Calculated properties

According to diffusion Monte Carlo on cohesion (with LDA's fixed nodes, against r²SCAN+rVV10), MgSeO3 in Pnma has a correction by diffusion Monte Carlo to the cohesive energy of -0.27 eV per atom.
At the r2SCAN meta-GGA level, intermetallic NbFeCoZn in F4̄3m shows a net moment of 0.00 μB/atom.
At the r2SCAN meta-GGA level, YMnFe in Imma shows a largest atomic moment of 3.65 μB, a magnetisation of 0.00 T, a size of the spin polarisation at Fermi level of 0.0 % and a lead of parallel spins over the best other order of -52 meV per magnetic atom.
At the r²SCAN+rVV10 level, LuCuTe₂ (lutetium copper telluride) in P3m1 shows a volume of 26.9 Å³/atom.